First-principles data

## Nb7Au in P4/mmm, gold-197 Mössbauer spectra
DFT (r2SCAN) results
quadrupolar splitting for Au: 1.90 mm/s
electric field gradient Vzz at Au: 17.9 ×10²¹ V/m²
ηQ(Au): 0.00

## Y2CrPt9 in P4/mmm
r2SCAN + spin-orbit coupling results
orbital moment μL of Cr for spins parallel to the c axis: 0.087 Bohr magnetons
Cr orbital moment for magnetization along the b axis: 0.082 Bohr magnetons

## MgPtAg2 in P4/mmm
DFT (r2SCAN) results
electric field gradient Vzz at Pt: -10.8 ×10²¹ V/m²
ηQ(Pt): 0.00

## Sc4IrZn3 in P4/mmm, iridium-193 Mössbauer spectra
DFT (r2SCAN) results
quadrupolar splitting for Ir: -0.22 mm/s

## Sr2CaPd3Sb4 in P-4m2
r2SCAN+rVV10 results
elastic constant C44: 22.5 GPa

## Cu2NiIrO6 in P1
r2SCAN+U results
magnitude of CQ(Ir): 110 MHz
Ir NQR frequency ν_NQR (highest line): 60.7 MHz

## TaCo5Ga4 in P4/mmm
r2SCAN + spin-orbit coupling results
magnetic anisotropy energy density: 0.25 MJ/m³
MAE: 0.039 meV per magnetic atom

## SrPdPt2Ge2 in P-3m1
DFT (r2SCAN) results
T_lum (film thickness 10 nm): 36 %

## BaIrSi in P4/nmm
r2SCAN+rVV10 results
worst-axis ρ0λ: 69.0 ×10⁻¹⁶ Ω m²

## anti-bixbyite Ca3N2, at T = 300 K
DFT (r2SCAN) results
4ph percentage of the scattering rate of heat-carrying modes: 3
percentage of κ_lat carried by phonon coherences: 12

## CuAuAl in Ama2
DFT (r2SCAN) results
electric field gradient Vzz at Au: -19.5 ×10²¹ V/m²
ηQ(Au): 0.02

## Na3Cr2NpSe6 in C2/m
r2SCAN shifted to the HSE06 gap results
theoretical absorption threshold measured from the band-gap energy: 0.21 eV
direct absorption edge (α = 10 μm⁻¹): 1.44 eV
α_direct at λ = 589 nm: 22 per μm
ideal solar cell efficiency for a 0.5 μm thick absorber with direct absorption only: 26.7 %